First-principles data

Formula	Space group	Case	Functional	Remark	DOS within ~0.2 eV of EF [states/eV per atom]
In4AlN3As2	R3m	-	DFT (PBE)	doubtful	0.175
PdNi3GeSi3	Pm	pressurized to 12 GPa	DFT (PBE)	-	0.308